ZnBeTe2 (P3m1, #156), Te_Zn (q = 0) defect, supercell of 36 atoms | MS-B86bl | computed largest gap near EF 0.752 eV | computed HOMO-LUMO gap 0.752 eV
Pt2Ni (I41/amd) | MS-B86bl | total magnetic moment per atom 0.5 μB per atom
Cu4Sr4SOSe2F4 (I4mm, #107) | SevenNet-l3i5 (machine-learned potential) | enthalpy of formation -2.1 eV per atom
PbSr4O5 (I4, #79) | HSE06 hybrid DFT | unit-cell parameter a 8.139 Å | lattice parameter c 5.221 Å
Y4ScCu5 (P4/mmm), (110) surface, 9.6 Å film | HSE06 hybrid DFT | near-Fermi-level density of states (DOS, window half-width ≈ 0.2 eV) 0.750 states/eV per atom
Co2CaSiGe (I4mm, #107), Zn_Si defect, 1-in-5 replacement | SCAN+rVV10 (remark: doubtful: it includes the strain energy of another functional's geometry) | substitution energy 1.7 eV
Nb2Ta2HfC5 (R-3m, #166), V_Hf (q = 0) defect, supercell of 40 atoms | r2SCAN meta-GGA | near-Fermi-level density of states (DOS, window half-width ≈ 0.4 eV) 0.299 states/eV per atom
CrMgO3 (R-3, #148), (10-11) surface plane, 8.2 Å slab | DFT-LDA | total magnetic moment per atom 0.4 μB per atom